sinoite (disilicon dinitride oxide), N<sub>O</sub>–C<sub>N</sub> pair
functional: PBE0
(2+/+) defect level above the top of the valence band: 0.59 eV
(+/0) defect level above the top of the valence band: 1.23 eV
(0/-) defect level above the top of the valence band: 2.64 eV
(-/2-) defect level above the top of the valence band: 3.83 eV

Bi<sub>2</sub>ZnZrO<sub>6</sub> (R3, rhombohedral), N<sub>O</sub> center, site 9b at 0.1 0.73 0.28
functional: DD-RSH-CAM
(+/0) defect level above the top of the valence band: 1.29 eV
(+/0) defect level below the bottom of the conduction band: 3.55 eV
(0/-) defect level above the top of the valence band: 1.90 eV
(0/-) defect level below the bottom of the conduction band: 2.94 eV

Sc<sub>3</sub>In<sub>3</sub>ZrSe<sub>8</sub> (R-3m, rhombohedral), Sn<sub>In</sub> center
functional: r2SCAN+rVV10 with HSE06 band edges
(+/0) defect level above the top of the valence band: 0.28 eV
(+/0) defect level below the bottom of the conduction band: 0.01 eV

BaMgBiF (P4/nmm, tetragonal), Al<sub>Mg</sub> center
functional: HSE06 hybrid DFT
(+/0) defect level above the top of the valence band: 1.48 eV
(+/0) defect level below the bottom of the conduction band: 0.02 eV

Ag2SnSeS2 (Cmc21), Ag vacancy
functional: r2SCAN+rVV10 with HSE06 band edges
(0/-) defect level above the top of the valence band: 0.07 eV
(0/-) defect level below the bottom of the conduction band: 0.97 eV

MgHg<sub>3</sub>Te<sub>4</sub> (P-43m, cubic), Ni<sub>Mg</sub> center
functional: HSE06 hybrid DFT
(0/-) defect level above the top of the valence band: 0.75 eV
(0/-) defect level below the bottom of the conduction band: 0.02 eV

alpha-quartz germanium oxide, N<sub>O</sub>–Al<sub>Ge</sub> pair
functional: PBE0
(+/0) defect level above the top of the valence band: 2.63 eV
(0/-) defect level above the top of the valence band: 3.35 eV
(-/2-) defect level above the top of the valence band: 4.81 eV

MgSnP2 (I-42d), Mg vacancy
functional: r2SCAN with HSE06 band edges
remark: further charges may be stable
(+/0) defect level above the top of the valence band: 0.87 eV
(+/0) defect level below the bottom of the conduction band: 1.23 eV
(0/2-) defect level above the top of the valence band: 0.99 eV
(0/2-) defect level below the bottom of the conduction band: 1.11 eV

magnesium germanium arsenide (MgGeAs<sub>2</sub>) (I-42d, tetragonal), Cr<sub>Mg</sub> center
functional: HSE06 hybrid DFT
(+/0) defect level above the top of the valence band: 0.03 eV
(+/0) defect level below the bottom of the conduction band: 1.50 eV
(0/-) defect level above the top of the valence band: 1.29 eV
(0/-) defect level below the bottom of the conduction band: 0.24 eV

cubic calcium fluoride, O<sub>F</sub> center
functional: HSE06 hybrid DFT
(0/-) defect level above the top of the valence band: 4.19 eV
(0/-) defect level below the bottom of the conduction band: 5.26 eV

AcBi3S6 (P21/m), interstitial S
functional: r2SCAN+rVV10 with HSE06 band edges
remark: further charges may be stable
(0/2-) defect level above the top of the valence band: 1.55 eV
(0/2-) defect level below the bottom of the conduction band: 0.48 eV

ScAlN2 (Pmc21), interstitial N
functional: HSE06 hybrid DFT
(-/3-) defect level above the top of the valence band: 3.69 eV
(-/3-) defect level below the bottom of the conduction band: 0.53 eV